| Compound | Case | Theory | Remark | Result |
|---|---|---|---|---|
| hydroxylated wz-ZnO(0001) with a bridging OH density of 5.6 nm⁻², after 5.5 nm⁻² of the OH were replaced by Br | cell area 1.08 nm² | r2SCAN+rVV10 | the polar slab has an unscreened field | initial-state mean Bader charge of the surface zinc atoms that go on to bond 1 added Br 1.31 e; mean net atomic charge (Bader) after modification, surface Zn with 1 added Br neighbours 1.23 e; ⟨d(Zn–O)⟩ of the intact back bonds before modification for surface Zn bonded to 1 of the added Br atoms 1.981 Å; final mean length of surviving Zn–O back bonds at surface Zn coordinated by 1 added Br 1.975 Å |
| N-covered NiAl(110) at a coverage of 13.0 N atoms/nm², starting from the clean surface | cell area 0.92 nm² | r2SCAN+rVV10 | a rebuilt layer, which a real surface needn't reach | mean Bader charge before the modification, lifted surface Al bonded to 3 N of the added atoms 1.68 e; average Bader atomic charge after the modification, for lifted surface Al bonded to 3 of the added N 2.45 e; mean intact Al–Ni back-bond length prior to modification for a raised surface Al atom that binds 3 added N 2.483 Å; average length of the intact Al–Ni back bonds after surface modification (lifted surface Al bonded to 3 added N) 2.759 Å |